When cubic antiperovskite Ca₃NBi is calculated with GGA-PBEsol (remark: without LO-TO splitting), the highest phonon wavenumber at q = 0 (without LO–TO splitting) is 303 cm⁻¹.
We ran GGA-PBEsol on CuMgO₂ (space group #115) (remark: without LO-TO splitting) and found that its highest phonon wavenumber at q = 0 (without LO–TO splitting) is 548 cm⁻¹.